Relaxed structures from a DFT study of interstitial Ag at the Cd core of the Frank partial of interstitial type in CdTe (F-43m)

They can include metastable forms and reference structures, such as a clean host or a free molecule. Learned potentials proposed many of the starting structures, and made any amorphous part.

The defect in the dipole's cell (AgCd312Te312, charge +1), relaxed in r2SCAN:
625
Lattice="24.1519 -24.6526 0.0031 23.9229 24.6526 -0.1369 0 0 18.5481" pbc="T T T"
Cd 41.7 2.231 -0.071
Te 25.308 3.316 -0.054
Te 33.58 3.388 -0.096
Cd 28.025 4.239 -0.058
Cd 35.886 5.201 -0.097
Te 19.86 7.14 -0.059
Te 28.042 7.093 -0.084
Cd 22.583 8.014 -0.072
Cd 30.712 8.118 -0.101
Cd 38.493 9.328 -0.131
Te 22.669 10.866 -0.089
Te 30.759 10.987 -0.112
Cd 25.363 11.793 -0.1
Cd 17.407 12.181 -0.071
Cd 33.287 12.336 -0.118
Te 17.382 15.012 -0.092
Cd 28.074 15.627 -0.121
Cd 27.92 -18.438 -0.023
Te 27.92 -15.619 -0.022
Cd 30.611 -14.77 -0.019
Cd 22.637 -14.659 -0.023
Te 14.682 -12.495 0.016
Te 30.62 -11.952 -0.026
Te 22.633 -11.826 -0.022
Cd 33.389 -11.361 -0.027
Cd 17.255 -11.242 -0.003
Cd 25.301 -10.847 -0.027
Te 9.5 -9.479 0.01
Te 33.348 -8.505 -0.034
Te 17.357 -8.4 -0.003
Cd 12.046 -8.157 0.031
Te 25.34 -8.006 -0.03
Cd 36.129 -7.993 -0.033
Cd 19.935 -7.157 -0.02
Cd 28.041 -7.104 -0.032
Cd 6.76 -5.109 0.02
Te 36.079 -5.108 -0.012
Te 19.965 -4.297 -0.02
Te 28.113 -4.25 -0.037
Cd 30.856 -3.436 -0.036
Cd 22.64 -3.302 -0.029
Te 6.71 -2.29 0.004
Te 30.912 -0.536 -0.037
Te 22.625 -0.445 -0.037
Cd 17.05 0.314 -0.026
Cd 25.346 0.463 -0.034
Cd 33.588 0.48 -0.02
Te 17.013 3.328 0.022
Cd 19.74 4.256 -0.033
Te 11.85 8.554 0.027
Cd 14.689 8.77 -0.029
Te 14.628 11.64 -0.05
Te 12.217 -5.332 0.057
Cd 11.817 5.796 0.298
Cd 37.807 2.091 0.595
Te 8.068 1.553 2.015
Te 43.111 -2.347 2.136
Cd 40.499 -1.379 2.104
Cd 13.661 -1.032 2.1
Cd 39.914 5.76 2.132
Te 40.233 -5.816 2.204
Cd 42.985 -5.157 2.186
Te 16.003 -4.677 2.242
Cd 8.05 -1.244 2.236
Te 35.042 -0.807 2.231
Te 40.203 1.398 2.158
Cd 5.364 2.387 2.19
Cd 45.536 2.401 2.176
Te 12.856 4.11 2.239
Cd 32.139 4.295 2.231
Te 37.393 4.427 2.154
Te 23.958 7.081 2.247
Te 32.102 7.193 2.216
Cd 26.661 8.02 2.235
Cd 34.54 8.717 2.215
Te 26.724 10.869 2.219
Te 34.678 11.554 2.209
Cd 21.367 11.86 2.234
Cd 29.389 11.894 2.209
Te 21.406 14.697 2.217
Te 29.45 14.746 2.197
Cd 24.097 15.598 2.204
Cd 16.084 16.017 2.229
Cd 32.037 15.957 2.201
Te 24.102 18.431 2.189
Cd 26.755 19.41 2.187
Cd 24.133 23.219 2.171
Te 24.229 -23.263 2.294
Te 29.194 -19.452 2.28
Te 21.389 -19.442 2.308
Cd 24.015 -18.42 2.302
Te 16.005 -16.078 2.305
Te 31.917 -15.755 2.288
Te 23.962 -15.595 2.299
Cd 18.604 -14.907 2.304
Cd 26.62 -14.627 2.291
Te 34.681 -12.357 2.315
Te 18.652 -12.074 2.307
Te 26.635 -11.797 2.293
Cd 13.284 -11.74 2.344
Cd 21.264 -10.926 2.296
Cd 29.335 -10.922 2.289
Te 37.426 -9.062 2.282
Te 21.31 -8.079 2.294
Te 29.374 -8.083 2.285
Cd 15.94 -7.533 2.285
Cd 32.126 -7.348 2.278
Cd 23.978 -7.079 2.29
Te 8.217 -5.865 2.316
Te 32.175 -4.468 2.28
Te 24.032 -4.228 2.282
Cd 34.954 -3.787 2.296
Cd 18.558 -3.393 2.3
Cd 26.736 -3.312 2.282
Te 2.845 -2.407 2.328
Te 18.506 -0.508 2.296
Te 26.775 -0.456 2.274
Cd 29.503 0.437 2.285
Cd 21.209 0.475 2.277
Te 21.163 3.336 2.283
Te 29.45 3.302 2.251
Cd 23.899 4.229 2.268
Cd 15.643 4.591 2.265
Cd 7.689 6.089 2.282
Te 15.834 7.51 2.278
Cd 18.586 8.218 2.262
Te 18.637 11.077 2.25
Cd 13.337 12.724 2.273
Te 13.423 -8.905 2.368
Cd 10.792 -4.601 2.372
Cd 10.531 9.471 2.378
Te 10.866 -1.763 2.465
Cd 37.128 0.101 4.06
Te 39.036 -2.042 4.413
Cd 11.776 5.473 4.448
Cd 38.911 -4.839 4.518
Cd 44.383 -1.416 4.464
Te 4 1.438 4.498
Te 44.237 1.392 4.452
Cd 41.582 2.292 4.471
Cd 8.971 2.36 4.54
Cd 35.881 5.003 4.521
Te 41.358 5.087 4.465
Te 35.987 7.865 4.478
Cd 30.716 8.11 4.538
Cd 38.496 9.273 4.487
Te 30.76 10.981 4.528
Cd 25.367 11.8 4.537
Cd 33.289 12.329 4.537
Te 25.421 14.643 4.523
Cd 28.083 15.641 4.514
Cd 20.111 15.699 4.532
Te 20.118 18.521 4.508
Te 28.1 18.481 4.499
Cd 22.802 19.412 4.504
Te 22.853 22.242 4.481
Cd 25.505 -22.245 4.579
Te 25.296 -19.419 4.613
Cd 20.06 -18.526 4.622
Cd 27.933 -18.443 4.6
Te 19.999 -15.714 4.626
Te 27.917 -15.623 4.603
Cd 30.603 -14.765 4.586
Cd 22.631 -14.654 4.617
Te 14.697 -12.542 4.64
Te 30.623 -11.945 4.604
Te 22.629 -11.823 4.618
Cd 33.384 -11.313 4.627
Cd 17.248 -11.233 4.613
Cd 25.3 -10.848 4.612
Te 33.352 -8.468 4.604
Te 17.338 -8.387 4.6
Te 25.34 -8.007 4.608
Cd 36.133 -7.948 4.592
Cd 19.929 -7.176 4.612
Cd 28.043 -7.106 4.605
Cd 6.789 -5.074 4.61
Te 36.082 -5.062 4.606
Te 19.973 -4.314 4.598
Te 28.108 -4.254 4.599
Cd 14.686 -3.933 4.634
Cd 30.848 -3.431 4.597
Cd 22.644 -3.305 4.596
Te 6.824 -2.245 4.58
Cd 4.139 -1.38 4.625
Te 30.914 -0.54 4.596
Te 22.637 -0.448 4.585
Cd 17.1 0.41 4.621
Cd 33.645 0.37 4.568
Cd 25.357 0.46 4.589
Te 25.318 3.313 4.582
Te 33.551 3.317 4.552
Te 16.967 3.366 4.583
Cd 28.037 4.233 4.569
Cd 19.721 4.255 4.592
Te 8.97 5.165 4.605
Te 19.859 7.139 4.582
Te 28.045 7.088 4.551
Cd 22.584 8.013 4.567
Te 11.836 8.318 4.631
Cd 14.642 8.739 4.582
Te 22.674 10.866 4.552
Te 14.594 11.606 4.596
Cd 17.373 12.161 4.565
Te 17.364 14.996 4.553
Te 9.499 -9.486 4.664
Cd 12.023 -8.116 4.688
Te 14.581 -1.076 4.686
Te 12.133 -5.282 4.758
Te 11.714 1.762 4.942
Cd 11.546 -1.096 5.09
Cd 37.714 1.979 5.859
Cd 40.504 -1.369 6.712
Te 40.224 -5.798 6.842
Cd 42.981 -5.154 6.83
Te 43.111 -2.345 6.79
Te 7.677 1.395 6.806
Te 40.372 1.422 6.848
Cd 45.493 2.368 6.774
Cd 39.974 5.795 6.8
Cd 34.589 8.632 6.809
Te 34.7 11.482 6.83
Cd 29.383 11.892 6.841
Te 29.443 14.743 6.834
Cd 24.095 15.604 6.838
Cd 32.017 15.976 6.833
Te 24.107 18.439 6.821
Cd 26.764 19.421 6.812
Cd 24.119 23.243 6.795
Te 24.229 -23.237 6.901
Te 21.374 -19.464 6.936
Te 29.204 -19.398 6.929
Cd 23.999 -18.434 6.922
Te 31.904 -15.706 6.918
Te 23.957 -15.608 6.931
Cd 18.606 -14.877 6.938
Cd 26.619 -14.651 6.926
Te 34.687 -12.39 6.924
Te 18.64 -12.048 6.939
Te 26.624 -11.819 6.928
Cd 29.324 -10.954 6.925
Cd 21.26 -10.92 6.936
Te 37.413 -9.04 6.915
Te 21.303 -8.074 6.933
Te 29.349 -8.115 6.923
Cd 15.969 -7.606 6.947
Cd 32.094 -7.377 6.926
Cd 23.975 -7.076 6.925
Te 16.088 -4.754 6.933
Te 32.118 -4.511 6.921
Te 24.02 -4.226 6.92
Cd 18.602 -3.383 6.916
Cd 26.727 -3.314 6.916
Te 2.839 -2.391 6.921
Te 18.546 -0.504 6.915
Te 26.763 -0.459 6.91
Cd 29.496 0.43 6.907
Cd 21.234 0.477 6.901
Cd 5.077 2.446 6.887
Te 21.155 3.338 6.908
Te 29.44 3.294 6.889
Cd 23.892 4.227 6.894
Cd 32.131 4.274 6.874
Te 37.394 4.563 6.894
Cd 7.713 6.155 6.912
Te 23.96 7.078 6.882
Te 32.111 7.171 6.851
Te 15.812 7.496 6.913
Cd 26.661 8.016 6.867
Cd 18.583 8.218 6.899
Cd 10.537 9.417 6.92
Te 26.721 10.865 6.854
Te 18.63 11.076 6.885
Cd 21.363 11.866 6.867
Cd 13.33 12.745 6.912
Te 21.402 14.706 6.853
Cd 16.071 16.033 6.864
Te 16.006 -16.05 6.956
Cd 13.291 -11.781 6.956
Te 13.437 -8.947 6.976
Te 8.158 -5.849 6.959
Cd 34.904 -3.885 6.953
Cd 8.075 -1.418 6.962
Te 34.809 -0.943 6.965
Cd 15.905 4.543 6.974
Cd 10.689 -4.524 7.091
Te 12.978 4.726 7.103
Te 10.75 -1.755 7.607
Te 12.016 2.143 7.649
Cd 37.048 -0.094 8.49
Te 14.536 -0.912 8.822
Cd 9.217 2.523 8.811
Te 39.042 -2.033 9.045
Cd 38.877 -4.838 9.148
Cd 44.355 -1.427 9.14
Te 44.264 1.389 9.122
Te 41.381 5.103 9.141
Cd 38.5 9.284 9.144
Cd 33.292 12.322 9.128
Te 28.07 18.466 9.138
Cd 22.81 19.426 9.136
Te 22.843 22.257 9.116
Cd 25.447 -22.228 9.238
Te 25.282 -19.405 9.245
Cd 27.92 -18.433 9.247
Te 27.922 -15.615 9.249
Cd 22.635 -14.657 9.25
Te 30.625 -11.946 9.248
Cd 33.394 -11.348 9.246
Cd 25.298 -10.853 9.246
Te 33.352 -8.493 9.237
Te 25.332 -8.013 9.243
Cd 36.126 -7.943 9.241
Cd 28.034 -7.117 9.241
Te 28.089 -4.266 9.236
Cd 14.662 -3.756 9.16
Cd 30.824 -3.441 9.239
Cd 22.634 -3.308 9.24
Te 22.617 -0.45 9.231
Cd 17.053 0.311 9.244
Cd 25.336 0.458 9.222
Te 3.925 1.427 9.229
Cd 41.633 2.317 9.2
Te 25.304 3.311 9.214
Te 33.514 3.272 9.207
Cd 28.022 4.231 9.202
Cd 19.741 4.253 9.238
Cd 35.731 5.052 9.168
Te 9.052 5.262 9.222
Te 19.861 7.137 9.214
Te 28.041 7.086 9.184
Te 35.97 7.882 9.165
Cd 22.584 8.011 9.199
Cd 30.71 8.113 9.156
Cd 14.692 8.774 9.243
Te 22.67 10.863 9.184
Te 30.759 10.981 9.155
Te 14.631 11.646 9.22
Cd 25.362 11.792 9.171
Cd 17.407 12.198 9.205
Te 25.411 14.634 9.156
Te 17.376 15.031 9.185
Cd 28.071 15.629 9.15
Cd 20.123 15.727 9.171
Te 20.12 18.549 9.156
Cd 20.09 -18.511 9.258
Te 19.998 -15.703 9.257
Cd 30.613 -14.764 9.254
Te 14.678 -12.531 9.291
Te 22.628 -11.826 9.252
Cd 17.246 -11.257 9.27
Te 9.504 -9.493 9.272
Te 17.353 -8.412 9.27
Cd 12.049 -8.166 9.298
Cd 19.929 -7.164 9.252
Te 12.221 -5.34 9.327
Cd 6.757 -5.103 9.291
Te 36.06 -5.057 9.285
Te 19.96 -4.303 9.253
Te 6.705 -2.285 9.277
Cd 4.045 -1.392 9.264
Te 30.83 -0.552 9.263
Cd 33.567 0.244 9.324
Te 17.014 3.326 9.295
Te 11.853 8.559 9.3
Cd 11.82 5.801 9.573
Cd 37.703 2.146 9.796
Te 8.069 1.555 11.284
Te 42.99 -2.298 11.44
Cd 40.353 -1.305 11.427
Cd 13.666 -1.031 11.369
Cd 45.537 2.404 11.412
Cd 34.523 8.713 11.444
Cd 24.121 23.22 11.437
Te 24.228 -23.261 11.548
Te 29.194 -19.449 11.55
Te 37.425 -9.06 11.54
Te 40.204 -5.779 11.48
Cd 42.956 -5.116 11.465
Te 16.002 -4.679 11.515
Te 32.162 -4.474 11.548
Cd 8.054 -1.242 11.504
Cd 21.208 0.471 11.549
Te 40.185 1.487 11.513
Cd 5.365 2.391 11.454
Te 29.421 3.3 11.528
Te 12.857 4.111 11.511
Cd 23.897 4.225 11.538
Cd 32.106 4.299 11.501
Te 37.387 4.488 11.534
Cd 15.645 4.59 11.538
Cd 39.981 5.792 11.473
Te 23.957 7.077 11.519
Te 32.087 7.193 11.484
Te 15.835 7.51 11.55
Cd 26.659 8.017 11.501
Cd 18.588 8.218 11.533
Te 26.724 10.866 11.488
Te 18.639 11.078 11.519
Te 34.677 11.546 11.46
Cd 21.369 11.863 11.505
Cd 29.387 11.894 11.473
Cd 13.338 12.726 11.541
Te 21.406 14.701 11.482
Te 29.452 14.746 11.464
Cd 24.098 15.6 11.475
Cd 16.077 16.05 11.502
Cd 32.037 15.96 11.455
Te 24.102 18.433 11.453
Cd 26.756 19.411 11.458
Te 21.392 -19.439 11.578
Cd 24.021 -18.418 11.571
Te 15.999 -16.057 11.608
Te 31.918 -15.753 11.56
Te 23.962 -15.594 11.57
Cd 18.609 -14.899 11.585
Cd 26.621 -14.629 11.563
Te 34.682 -12.355 11.587
Te 18.646 -12.069 11.585
Te 26.634 -11.8 11.565
Cd 13.285 -11.747 11.612
Cd 21.26 -10.927 11.571
Cd 29.335 -10.925 11.563
Te 13.423 -8.911 11.638
Te 21.302 -8.081 11.569
Te 29.372 -8.087 11.559
Cd 15.94 -7.535 11.557
Cd 32.125 -7.35 11.552
Cd 23.971 -7.085 11.563
Te 8.22 -5.863 11.58
Cd 10.795 -4.6 11.638
Te 24.016 -4.236 11.557
Cd 34.916 -3.682 11.581
Cd 18.557 -3.396 11.573
Cd 26.72 -3.324 11.554
Te 2.834 -2.405 11.596
Te 35.103 -0.768 11.601
Te 18.505 -0.51 11.569
Te 26.722 -0.468 11.552
Cd 29.43 0.436 11.561
Te 21.161 3.333 11.555
Cd 7.69 6.091 11.554
Te 10.87 -1.761 11.731
Cd 10.532 9.473 11.651
Cd 37.817 2.233 13.373
Cd 44.371 -1.434 13.731
Cd 33.502 0.364 13.684
Te 44.327 1.379 13.73
Cd 11.775 5.47 13.721
Te 22.847 22.237 13.747
Cd 25.514 -22.243 13.831
Te 36.065 -5.097 13.831
Cd 38.885 -4.853 13.821
Te 6.831 -2.248 13.847
Te 38.986 -2.043 13.784
Te 4.008 1.437 13.761
Cd 41.706 2.298 13.787
Cd 8.964 2.359 13.814
Te 33.52 3.33 13.821
Cd 28.02 4.239 13.845
Te 41.394 5.086 13.787
Te 28.036 7.093 13.824
Cd 22.586 8.011 13.839
Te 35.945 7.962 13.762
Cd 30.703 8.121 13.806
Cd 38.5 9.296 13.799
Te 22.677 10.864 13.821
Te 30.755 10.989 13.795
Cd 25.37 11.796 13.808
Cd 17.373 12.16 13.832
Cd 33.278 12.347 13.778
Te 25.425 14.64 13.79
Te 17.365 14.996 13.811
Cd 28.088 15.638 13.785
Cd 20.11 15.701 13.796
Te 20.119 18.523 13.758
Te 28.105 18.478 13.766
Cd 22.807 19.406 13.772
Te 25.297 -19.419 13.882
Cd 20.093 -18.513 13.903
Cd 27.935 -18.446 13.872
Te 20.007 -15.705 13.903
Te 27.916 -15.625 13.876
Cd 30.602 -14.771 13.86
Cd 22.64 -14.651 13.891
Te 14.69 -12.523 13.922
Te 30.619 -11.952 13.879
Te 22.629 -11.821 13.892
Cd 33.379 -11.326 13.902
Cd 17.248 -11.227 13.894
Cd 25.3 -10.85 13.885
Te 9.495 -9.47 13.923
Te 33.345 -8.482 13.878
Te 17.335 -8.382 13.877
Te 25.334 -8.01 13.882
Cd 36.129 -7.981 13.855
Cd 19.928 -7.175 13.889
Cd 28.037 -7.114 13.876
Cd 6.795 -5.079 13.879
Te 19.969 -4.314 13.875
Te 28.092 -4.262 13.875
Cd 14.686 -3.929 13.906
Cd 30.832 -3.456 13.859
Cd 22.64 -3.308 13.874
Cd 4.147 -1.382 13.885
Te 30.828 -0.556 13.876
Te 22.622 -0.451 13.866
Cd 17.101 0.411 13.895
Cd 25.337 0.461 13.876
Te 25.306 3.313 13.86
Te 16.967 3.367 13.857
Cd 19.722 4.254 13.866
Cd 35.747 5.144 13.88
Te 8.967 5.164 13.878
Te 19.861 7.138 13.854
Te 11.835 8.315 13.903
Cd 14.642 8.736 13.854
Te 14.594 11.603 13.863
Cd 12.022 -8.109 13.953
Te 12.132 -5.276 14.027
Te 14.581 -1.071 13.957
Te 11.708 1.762 14.213
Cd 36.899 -0.169 14.285
Cd 11.544 -1.097 14.357
Cd 24.143 23.236 16.045
Te 40.244 -5.828 16.108
Cd 43.004 -5.184 16.101
Te 43.145 -2.378 16.074
Cd 40.539 -1.414 16.053
Te 7.672 1.392 16.079
Te 40.473 1.369 16.109
Cd 45.561 2.38 16.053
Cd 32.112 4.297 16.147
Te 37.384 4.608 16.113
Cd 39.966 5.797 16.111
Te 32.095 7.195 16.121
Cd 26.661 8.02 16.146
Cd 34.529 8.723 16.084
Te 26.723 10.868 16.129
Te 34.672 11.559 16.097
Cd 21.364 11.86 16.136
Cd 29.387 11.894 16.118
Te 21.405 14.7 16.114
Te 29.445 14.745 16.108
Cd 24.1 15.595 16.107
Cd 16.077 16.005 16.134
Cd 32.022 15.973 16.106
Te 24.116 18.429 16.085
Cd 26.774 19.415 16.081
Te 24.282 -23.243 16.171
Te 21.392 -19.46 16.216
Te 29.2 -19.403 16.204
Cd 24.014 -18.432 16.2
Te 16.018 -16.044 16.246
Te 31.901 -15.712 16.193
Te 23.963 -15.607 16.206
Cd 18.614 -14.872 16.219
Cd 26.624 -14.651 16.202
Te 34.684 -12.399 16.199
Te 18.645 -12.044 16.215
Cd 13.284 -11.752 16.235
Te 26.621 -11.82 16.203
Cd 29.321 -10.96 16.2
Cd 21.265 -10.917 16.212
Te 37.417 -9.059 16.18
Te 21.306 -8.071 16.209
Te 29.341 -8.121 16.197
Cd 15.968 -7.594 16.224
Cd 32.087 -7.401 16.201
Cd 23.977 -7.074 16.201
Te 8.16 -5.851 16.233
Te 16.086 -4.744 16.209
Te 32.108 -4.532 16.187
Te 24.022 -4.223 16.198
Cd 34.906 -3.998 16.188
Cd 18.602 -3.378 16.193
Cd 26.729 -3.312 16.196
Te 2.861 -2.399 16.184
Cd 8.075 -1.42 16.235
Te 34.8 -1.029 16.158
Te 18.543 -0.501 16.194
Te 26.756 -0.456 16.194
Cd 29.478 0.449 16.212
Cd 21.231 0.48 16.185
Ag 37.751 1.897 16.232
Cd 5.069 2.441 16.16
Te 21.154 3.341 16.185
Te 29.43 3.308 16.167
Cd 23.889 4.231 16.176
Cd 15.904 4.542 16.248
Cd 7.709 6.148 16.187
Te 23.959 7.081 16.159
Te 15.81 7.494 16.187
Cd 18.582 8.215 16.17
Cd 10.534 9.408 16.193
Te 18.63 11.072 16.152
Cd 13.33 12.728 16.184
Te 13.432 -8.921 16.25
Cd 10.689 -4.523 16.364
Te 12.975 4.722 16.376
Te 10.751 -1.753 16.876
Te 12.011 2.139 16.92
Cd 36.964 -0.218 17.938
Te 14.532 -0.906 18.101
Cd 9.211 2.518 18.086
Te 39.04 -2.1 18.345
Cd 38.902 -4.9 18.421
Cd 14.659 -3.75 18.438
Cd 44.436 -1.425 18.383
Te 44.353 1.381 18.391
Te 41.398 5.037 18.406
Te 35.939 8.022 18.416
Te 25.412 14.635 18.432
Cd 20.131 15.699 18.44
Te 20.143 18.518 18.422
Te 28.071 18.464 18.415
Cd 22.828 19.409 18.405
Te 22.907 22.238 18.378
Cd 25.453 -22.233 18.532
Te 25.282 -19.41 18.527
Cd 20.075 -18.525 18.533
Te 20.005 -15.713 18.531
Cd 4.049 -1.399 18.538
Te 3.932 1.421 18.511
Te 9.048 5.258 18.496
